Computed values

* C54-TiSi₂(010) contact on Si(001) with Ge_Si at the interface, 1.35×10¹⁴ per cm²: r2SCAN (remark: an idealized interface; this method failed its lab check) electron barrier 0.27 eV, hole barrier 0.51 eV
* NbGe2 on InGaAs2(001): r2SCAN with HSE06 band edges (remark: this method failed a lab check: a barrier's change between two contacts on one III–V crystal; this method failed a lab check: a barrier's change between two nitrides or other such compounds on Si or Ge) electron barrier -0.19 eV, hole barrier 0.71 eV
* Pnnm CrB₄(101) on a Pnma PrScO₃(101) substrate: r2SCAN+rVV10 with HSE06 band edges (remark: this method failed a lab check: a barrier's change between two metals on one substrate; 4f levels left out) electron barrier 2.58 eV, hole barrier 3.48 eV
* R3̄m PtCoO₂(011̄2) on a F4̄3m AlSb(110) substrate: r2SCAN+rVV10 with HSE06 band edges (remark: this method failed a lab check: a barrier's change between two metals on one substrate) electron barrier 0.78 eV, hole barrier 0.77 eV
* film of a-La₀.₈Ta₀.₂O₁.₇ on Si: r2SCAN with hybrid band edges (remark: a learned potential made the glass; this method failed its lab check) electron barrier 2.065 eV, hole barrier 2.306 eV
* R-3m LiPb(10-11) on C2/m Lu2Si2O7(110): r2SCAN+rVV10 with HSE06 band edges (remark: this method failed a lab check: a barrier's change between two metals on one substrate) electron barrier 1.28 eV, hole barrier 5.44 eV
* ML SnO on a NiTe₂ electrode: r2SCAN+rVV10 with HSE06 band edges (remark: this method failed a lab check: a barrier's change between two contacts, against spectra) electron barrier 2.06 eV, hole barrier 1.929 eV
* MnAs on Si(110): r2SCAN with HSE06 band edges (remark: this method failed its lab check) electron barrier 0.44 eV, hole barrier 0.68 eV